Computed values

[PET-OMAD-S (machine-learned potential)] Ta2WMo6 [C2/m]: Voigt–Reuss–Hill shear modulus = 88.16 GPa, VRH Young's modulus = 236.4 GPa, Hill-averaged Poisson ratio = 0.341, polycrystalline longitudinal elastic wave velocity v_l = 5.282 km/s, polycrystalline shear wave velocity = 2.596 km/s, θ_D from elastic constants = 345.8 K
[PET-MAD-S 1.6 (machine-learned potential)] Mg4YAg [Pmma]: Voigt–Reuss–Hill shear modulus = 17.00 GPa, VRH Young's modulus = 45.54 GPa, Hill-averaged Poisson ratio = 0.340, polycrystalline longitudinal elastic wave velocity v_l = 4.471 km/s, polycrystalline shear wave velocity = 2.204 km/s, θ_D from elastic constants = 258.1 K
[rVV10] CrGaSe3 [Cmc21]: Voigt–Reuss–Hill shear modulus = 19.71 GPa, VRH Young's modulus = 50.98 GPa, max. atomic spin moment m_s = 2.933 Bohr magnetons, Hill-averaged Poisson ratio = 0.293
[MACE-MPA-0 (machine-learned potential)] BaIn2Ga2 [I4/mmm]: Voigt–Reuss–Hill shear modulus = 19.84 GPa, VRH Young's modulus = 50.27 GPa, elastic stiffness coefficient c11 = 57.29 GPa, elastic stiffness coefficient c12 = 22.93 GPa, elastic stiffness coefficient c13 = 27.50 GPa, elastic stiffness coefficient c33 = 53.37 GPa
[MACE-MPA-0 (machine-learned potential)] CsRbLi2Mo2O8 [P3]: Voigt–Reuss–Hill shear modulus = 14.20 GPa, VRH Young's modulus = 36.11 GPa, maximum phonon frequency at Γ (simulation cell) = 889.7 cm-1, enthalpy of mixing ΔH_mix from the P63 end members RbLiMoO4 and CsLiMoO4 = 1.008 meV atom⁻¹, Hill-averaged Poisson ratio = 0.271, polycrystalline longitudinal elastic wave velocity v_l = 3.696 km/s
[SevenNet-l3i5 (machine-learned potential)] NaMgCuF6 [P312]: Voigt–Reuss–Hill shear modulus = 19.48 GPa, VRH Young's modulus = 50.22 GPa, elastic stiffness coefficient c11 = 88.57 GPa, elastic stiffness coefficient c12 = 39.58 GPa, elastic stiffness coefficient c13 = 23.27 GPa, elastic stiffness coefficient c33 = 41.42 GPa
[SevenNet-0 (machine-learned potential)] SrBeAsH [P3m1]: Voigt–Reuss–Hill shear modulus = 30.53 GPa, VRH Young's modulus = 79.44 GPa, elastic stiffness coefficient c11 = 124.4 GPa, elastic stiffness coefficient c12 = 58.43 GPa, elastic stiffness coefficient c13 = 40.71 GPa, elastic stiffness coefficient c33 = 86.89 GPa
[r2SCAN+D3(BJ)] Te5S [P1]: Voigt–Reuss–Hill shear modulus = 11.38 GPa, VRH Young's modulus = 28.55 GPa, Hill-averaged Poisson ratio = 0.254
[SevenNet-0 (machine-learned potential)] Fe4GaAl5 [P4/mmm] (remark: doubtful: it relaxed to a cell whose proportions differ from the given one's by over 8%): Voigt–Reuss–Hill shear modulus = 30.48 GPa, VRH Young's modulus = 84.91 GPa, elastic stiffness coefficient c11 = 216.8 GPa, elastic stiffness coefficient c12 = 117.8 GPa, elastic stiffness coefficient c13 = 105.1 GPa, elastic stiffness coefficient c33 = 140.2 GPa
[Stillinger-Weber (force field)] ordered Zn0.875Hg0.125Se0.25Te0.5S0.25 [P1]: Voigt–Reuss–Hill shear modulus = 29.86 GPa, VRH Young's modulus = 79.17 GPa, maximum phonon frequency at Γ (simulation cell) = 409.3 cm-1, enthalpy of mixing ΔH_mix from the Cm end members Zn4SeTe2S and Hg4SeTe2S = -1.120 meV atom⁻¹, Hill-averaged Poisson ratio = 0.326, polycrystalline longitudinal elastic wave velocity v_l = 4.514 km/s
[PBEsol] CaAsP [Pm] (remark: doubtful: the cells may differ in a second way, such as a distortion that only some of them made, so their differences needn't come from the stated change): Voigt–Reuss–Hill shear modulus = 26.32 GPa, VRH Young's modulus = 67.54 GPa, enthalpy of mixing ΔH_mix from the P21/m end members CaAs2 and CaP2 = 24.57 meV atom⁻¹
[SevenNet-0 (machine-learned potential)] Li2PbGeS3Se [Cm]: Voigt–Reuss–Hill shear modulus = 10.43 GPa, VRH Young's modulus = 26.79 GPa, Hill-averaged Poisson ratio = 0.284, polycrystalline longitudinal elastic wave velocity v_l = 2.826 km/s, polycrystalline shear wave velocity = 1.553 km/s, θ_D from elastic constants = 182.6 K
[SevenNet-0 (machine-learned potential)] AgZnGaS3 [Cm]: Voigt–Reuss–Hill shear modulus = 21.32 GPa, VRH Young's modulus = 57.22 GPa, Hill-averaged Poisson ratio = 0.342, polycrystalline longitudinal elastic wave velocity v_l = 4.512 km/s, polycrystalline shear wave velocity = 2.212 km/s, θ_D from elastic constants = 265.8 K
[SevenNet-l3i5 (machine-learned potential)] Sc2Pt3Sn [P-3m1]: Voigt–Reuss–Hill shear modulus = 18.18 GPa, VRH Young's modulus = 52.24 GPa, elastic stiffness coefficient c11 = 192.8 GPa, elastic stiffness coefficient c12 = 126.6 GPa, elastic stiffness coefficient c13 = 104.4 GPa, elastic stiffness coefficient c33 = 188.4 GPa
[r²SCAN] K4Mg4As2BiSb [I4mm]: Voigt–Reuss–Hill shear modulus = 17.47 GPa, VRH Young's modulus = 42.90 GPa, enthalpy of mixing ΔH_mix from the P4mm end members K2Mg2AsBi and K2Mg2AsSb = 0.394 meV atom⁻¹, Hill-averaged Poisson ratio = 0.228, polycrystalline longitudinal elastic wave velocity v_l = 3.809 km/s, polycrystalline shear wave velocity = 2.261 km/s
[MACE-MPA-0 (machine-learned potential)] Cu3Sc2InO6 [C2/m]: Voigt–Reuss–Hill shear modulus = 36.63 GPa, VRH Young's modulus = 100.2 GPa, maximum phonon frequency at Γ (simulation cell) = 633.8 cm-1, enthalpy of mixing ΔH_mix from the R-3m end members CuInO2 and CuScO2 = 25.03 meV atom⁻¹, Hill-averaged Poisson ratio = 0.367, polycrystalline longitudinal elastic wave velocity v_l = 5.911 km/s
[PBEsol] ordered Mg0.25Cd0.75O [Cmmm]: Voigt–Reuss–Hill shear modulus = 55.67 GPa, VRH Young's modulus = 148.2 GPa, Hill-averaged Poisson ratio = 0.331, polycrystalline longitudinal elastic wave velocity v_l = 5.499 km/s, polycrystalline shear wave velocity = 2.763 km/s, θ_D from elastic constants = 401.7 K
[MACE-MPA-0 (machine-learned potential)] Nb2MoNi [P4/mmm]: Voigt–Reuss–Hill shear modulus = 51.47 GPa, VRH Young's modulus = 141.4 GPa, elastic stiffness coefficient c11 = 283.7 GPa, elastic stiffness coefficient c12 = 150.2 GPa, elastic stiffness coefficient c13 = 140.1 GPa, elastic stiffness coefficient c33 = 260.5 GPa
[MACE-MPA-0 (machine-learned potential)] ordered Hf1.5Zr1.5ZnO [Cm]: Voigt–Reuss–Hill shear modulus = 65.21 GPa, VRH Young's modulus = 171.8 GPa, maximum phonon frequency at Γ (simulation cell) = 368.8 cm-1, enthalpy of mixing ΔH_mix from the Cmcm end members Zr3ZnO and Hf3ZnO = -7.313 meV atom⁻¹, Hill-averaged Poisson ratio = 0.317, polycrystalline longitudinal elastic wave velocity v_l = 5.022 km/s
[SevenNet-l3i5 (machine-learned potential)] V2W [C2/m]: Voigt–Reuss–Hill shear modulus = 64.42 GPa, VRH Young's modulus = 178.8 GPa, Hill-averaged Poisson ratio = 0.388, polycrystalline longitudinal elastic wave velocity v_l = 5.638 km/s, polycrystalline shear wave velocity = 2.411 km/s, θ_D from elastic constants = 334.4 K
[PBEsol] CsK2CdF5 [Immm]: Voigt–Reuss–Hill shear modulus = 15.67 GPa, VRH Young's modulus = 41.19 GPa, Hill-averaged Poisson ratio = 0.314, polycrystalline longitudinal elastic wave velocity v_l = 3.800 km/s, polycrystalline shear wave velocity = 1.979 km/s
[rVV10] Sb2SSeTe [C2/m]: Voigt–Reuss–Hill shear modulus = 20.56 GPa, VRH Young's modulus = 51.73 GPa, Hill-averaged Poisson ratio = 0.258
[PET-MAD-S 1.6 (machine-learned potential)] ordered Na0.5Li1.5CuAs [Pm]: Voigt–Reuss–Hill shear modulus = 21.47 GPa, VRH Young's modulus = 54.28 GPa, maximum phonon frequency at Γ (simulation cell) = 340.1 cm-1, enthalpy of mixing ΔH_mix from the Cmcm end members Na2CuAs and Li2CuAs = 24.76 meV atom⁻¹, Hill-averaged Poisson ratio = 0.264, polycrystalline longitudinal elastic wave velocity v_l = 4.149 km/s
[MACE-MPA-0 (machine-learned potential)] LaAg2Sn [P63/mmc]: Voigt–Reuss–Hill shear modulus = 25.07 GPa, VRH Young's modulus = 67.20 GPa, elastic stiffness coefficient c11 = 103.2 GPa, elastic stiffness coefficient c12 = 68.14 GPa, elastic stiffness coefficient c13 = 44.73 GPa, elastic stiffness coefficient c33 = 109.9 GPa